Calculated properties

| compound | symmetry | system | method | remark | result |
|---|---|---|---|---|---|
| freestanding ZrO2 membrane with (001) faces and 6 cation layers, derived from the polar oIII polymorph (Pca2_1) | - | polar axis c, 1×2 cell, with 2 × (OH⁻ added on the positive face and H⁺ added on the negative face), doped with 2 N for O and 1 O vacancy per 53 Å² cell, dopants in the outermost cation layer at the polarization's negative face | r2SCAN+rVV10 | not checked against measurements | mean number of cations bound to N 4; mean bond length of N 2.190 Å; mean Bader charge of N -1.73 e; mean number of cations bound to NH2 2; mean bond length of NH2 2.34 Å; mean Bader charge of NH2 -0.63 e |
| surface reaction CH3CCHCCH2* → CH2CCHCCH2* + H* on the Si-terminated PtSi(011) surface (axes b < a < c) | - | - | harmonic transition-state theory on optB88-vdW//rev-vdW-DF2 | the same calculation in rev-vdW-DF2 missed its lab check on barriers | log10 of the forward rate constant in s⁻¹ (200 °C) -3.4; log10 of the forward rate constant in s⁻¹ (300 °C) -0.6; log10 of the forward rate constant in s⁻¹ (400 °C) 1.4; log10 of the backward rate constant in s⁻¹ (300 °C, per site at unit coverages) 4.3 |
| melt-quenched amorphous InGaZnO4 (quench rate 270 K/ps) | - | In atom (with a share of the trapped electrons; neighbours O at 2.10, 2.19, 2.19 and 2.20 Å; nearest metal In at 2.80 Å; 3.04 Å from the defect) at interstitial H (charge -1; as a hydroxyl; nearest metals Zn at 2.5 Å, In at 2.7 Å, Ga at 2.9 Å, In at 3.0 Å and In at 3.0 Å) | LAK on r2SCAN geometries | such values missed their lab check, which had only other elements; a learned potential made the glass; it may ionize in a larger cell; metals trap two of the electrons, and in HSE06 such forms are almost never as stable as charge +1 | quadrupole coupling C_Q of ¹¹⁵In 261 MHz; field-gradient asymmetry η 0.78 |
| SiFI* → SiI* + F* on the Si-terminated TaSi2(10-12) surface | - | - | r2SCAN+rVV10//rev-vdW-DF2 | the same calculation in rev-vdW-DF2 missed its lab check; the surface itself rearranges | activation barrier from the adsorbed reactant 0.36 eV |
| bare Ru(0001) vs. hydroxylated m-ZrO2(-111), σ(μ-OH) = 4.5 nm⁻² | - | initial uptake of bis(ethylcyclopentadienyl)ruthenium after the inhibitor 3-hexyne (100 Pa; a layer with a one-molecule gap in each cell wherever it stays), precursor partial pressure 10 Pa | transition-state theory on optB88-vdW//r2SCAN+rVV10 (no better than guessing on published processes) | r2SCAN+rVV10 missed its lab check on sticking probabilities; first steps on ideal surfaces, not a film's selectivity; this approach missed its lab check on selectivity; uptake on Ru(0001) is rough; uptake on ZrO2 is rough | log10 of the uptake rate on Ru(0001) over that on ZrO2 (150 °C) 7.2; log10 of the uptake rate on Ru(0001) over that on ZrO2 (250 °C) 5.8; log10 of the uptake rate on Ru(0001) over that on ZrO2 (350 °C) 5.0 |
| α-cristobalite SiO2(101) with a single-silanol density of 4.9 nm⁻² | - | band of the antisymmetric C-H stretch of CH3 bonded to N (the 3rd highest in wavenumber of 3 such; 2 modes per cell) at the reacting site after the step O-H* + Mo(NtBu)2(NMe2)2 → O-Mo(NtBu)2(NMe2)* + HNMe2, 1.6 nm² surface cell | DFT-PBEsol | the product may have lower forms | mean length of the stretching bonds 1.109 Å |
| CoCp(CO)2 adsorbed on bare AlN(10-10) | - | coverage 1.08 per nm², intact | r2SCAN+rVV10 | not checked against measurements | adsorption energy (negative if bound) -3.56 eV |
| Al(111) + 0.9 Cl nm⁻² (terrace) | - | etch step *AlCl + *Cl → AlCl2(g) (the Al is an adatom, and takes Cl from the terrace), 1.10 nm² supercell | RPBE//r2SCAN+rVV10 | not checked against measurements | reaction energy (to the adsorbed products, before desorption) -0.26 eV |
| elemental silicon (Si) | - | Al_{Si}–V_{Si}, charge -2, spin 1/2, about C2h symmetry, nucleus: Si with 3 Si at 2.35 to 2.41 Å and 1 Al at 2.70 Å, 3.62 Å from the atom with the most spin, mean of 2 alike | r2SCAN on HSE06 geometries | rough, as it's sensitive to the k-mesh; the isotropic part lacks core polarization | isotropic ²⁹Si hyperfine coupling a 20.8 MHz; axial ²⁹Si hyperfine coupling b (A∥ = a + 2b) 0.58 MHz |
| amorphous form of In2O3 | - | In atom (bonded to 6 O; 3.85 Å from the defect) at an O vacancy holding two H (charge 0; as two H on metals; the missing O was bonded to 4 In; nearest metals In at 2.0 Å, In at 2.1 Å, In at 2.9 Å, In at 3.2 Å and In at 3.6 Å) | DFT (r2SCAN) | such values missed their lab check, which had only other elements; a learned potential made the glass; the structure isn't a minimum in HSE06; the sign means little, as η is near 1 | quadrupole coupling C_Q of ¹¹⁵In -142 MHz; field-gradient asymmetry η 0.99 |
| acidic hydrolysis of Si(NHSiH3)(OSiH3)(OH)-NHSiH3 (a SiON cluster model) at the Si-N bond by H3O⁺ in aqueous solution | - | associative pathway, 3 additional explicit waters, etchant concentration 1 mol/L | r2SCAN-D4/SMD//B3LYP-D4 | this method missed its lab check; the change with temperature is unreliable; ωB97M-V's Si-N barriers are far below those from measured etch rates | log10 of the Eyring rate per bond in s⁻¹ (80 °C, 1 mol/L of etchant) 3.8; log10 of the Eyring rate per bond in s⁻¹ (160 °C, 1 mol/L of etchant) 3.7 |
| CH3C(O)O* + O* -> CH2C(O)O* + OH* on Rh (211) | - | - | optB88-vdW//rev-vdW-DF2 | the same calculation in rev-vdW-DF2 missed its lab check | activation barrier from the separately adsorbed reactants 1.60 eV |
| gaseous WOCl4(C2H4) | - | name: tetrachloro(ethylene)oxotungsten | binary-encounter-Bethe (BEB) theory on Hartree-Fock orbitals with an ωB97M-V threshold | not checked against measurements; Hartree-Fock's electronic state may differ from DFT's | electron-impact ionization rate coefficient (Maxwellian electrons, kT = 2 eV) 2.6e-16 m³/s; electron-impact ionization rate coefficient (Maxwellian electrons, kT = 3 eV) 2.8e-15 m³/s; electron-impact ionization rate coefficient (Maxwellian electrons, kT = 5 eV) 2.2e-14 m³/s; electron-impact ionization rate coefficient (Maxwellian electrons, kT = 10 eV) 1.3e-13 m³/s |
| freestanding (101)-oriented tetragonal HfO2 (P42/nmc) thin film with a thickness of 5 cation layers | - | orientation given for a 3.6 × 3.6 × 5.2 Å bulk cell, each surface carrying 3 adsorbed NH3 per 45 Å² | PBEsol on r2SCAN+rVV10 geometries | not checked against measurements | energy of the crystal that it was cut from relative to the bulk monoclinic (P21/c) phase 134.8 meV per cation |
| reactant complex of the gas-phase reaction Ru(C2H5)Cp(CO) + HOSiH2OSiH2OH → RuH(OSiH2OSiH2OH)(C2H5)Cp(CO) | - | singlet; second reactant: a molecular model of a pair of neighbouring silanols; surface modeled: silica | ωB97M-V//ωB97X-D3(BJ) | not checked against measurements | enthalpy at 298 K relative to the separated reactants -41.9 kJ/mol |
| F-terminated α-Al2O3(0001) (15.3 F/nm²) | - | ligand transfer F* + BBr3 → Br* + BFBr2, which hands Br to a top Al atom (originally bonded to 3 O and 3 F), 1.37 nm² supercell | RPBE//r2SCAN+rVV10 | not checked against measurements; a surface atom is also pulled from its site; the product has a lower form | reaction energy (from the separated reactants to the separated products) 1.36 eV; desorption energy of the gaseous product -0.30 eV |
| Si3N4 on (001) silicon | - | Si atom (bonded to 4 N at 1.67 to 1.76 Å; 2.2 Å from the defect's centre; 1.7 Å into the amorphous Si3N4 from the interface) at an N dangling bond (backed by two Si) with added F (charge 0; at the interface) in a stack | PBEsol ΔSCF on HSE06 geometries | atoms' shifts narrowly missed their lab check; one small model of the interface; the frozen core made Si's shifts 12% too large in test molecules; includes this model's interface dipole | core-level Si 2p binding-energy shift (relative to the mean line inside the Si without the defect) 2.53 eV; initial-state part of the Si 2p shift (relative to the mean line inside the Si without the defect) 1.34 eV; final-state (screening) part of the Si 2p shift (relative to the mean line inside the Si without the defect) 1.19 eV |
| gas-phase dissociative ionization e⁻ + CaMe2 → CaMe + CH3⁺ + 2 e⁻ | - | - | ωB97M-V//ωB97X-D3(BJ) | not checked against measurements | thermochemical threshold energy at 0 K 11.99 eV |
| the gas-phase dissociative ionization e⁻ + VCl3(NCO) → VCl2(NCO) + Cl⁺ + 2 e⁻ | - | - | ωB97M-V//ωB97X-D3(BJ) | not checked against measurements | thermochemical threshold energy at 0 K 15.87 eV |
| monoclinic P21/c HfO2 with 6.25% cation-site Gd doping and 1.56% of O sites vacant for charge compensation | - | Hf30Gd2O63 SQS supercell, one configuration, matched to the polar phase's (001) plane at +1% biaxial strain, own lowest-energy orientation | r2SCAN+rVV10 | not checked against measurements | mean static permittivity (at fixed strain) 17.6; static permittivity normal to the film (at fixed strain, with its long axis along the film's normal and its twofold axis in the film's plane) 15.0; mean optical permittivity 4.54; lowest principal static permittivity (at fixed strain) 14.6; middle principal static permittivity (at fixed strain) 18.9; highest principal static permittivity (at fixed strain) 19.4 |
| bond scission in a free SiF2(NH2)2 molecule to form SiF2(NH2) and NH2 | - | - | ωB97M-V//ωB97X-D3(BJ) | not checked against measurements | bond dissociation energy at 0 K 5.10 eV |
| HfO2 with the monoclinic P21/c structure and dual cation substitution by In (12.5%) and Nb (12.5%) | - | unstressed, disorder represented by a single Hf24In4Nb4O64 quasirandom cell | r2SCAN+rVV10 | - | effective coordination number of O 3.4; mean bond length of O 2.118 Å |
| SrTiO3-based perovskite alloy with 4 La on the Sr sublattice and 4 Al on the Ti sublattice per 8 formula units | - | one SQS supercell, zero stress, Cc symmetry, a_pc ≤ b_pc ≤ c_pc | r2SCAN+rVV10 | this method missed its lab check; omits the quantum motion that keeps real SrTiO3 non-polar | soft-mode frequency along a 176 cm-1; soft-mode frequency along b 155 cm-1; soft-mode frequency along c 155 cm-1; soft-mode share of the ionic permittivity along a 0.19; soft-mode share of the ionic permittivity along b 0.25; soft-mode share of the ionic permittivity along c 0.25 |
| cubic IrAl | Pm-3m | sulfur trapped by the iridium vacancy, S coordinated by 8 Al and 1 Ir | PBEsol on rescaled r2SCAN geometries | not checked against measurements; the real crystal is probably full of vacancies, unlike this ideal one; the small cell strains the interstitial, raising its energy | binding energy of interstitial S to the vacancy (positive if they attract, without zero-point energy) 3.70 eV; binding energy of interstitial S to the vacancy (positive if they attract, with zero-point energy from r2SCAN) 3.74 eV |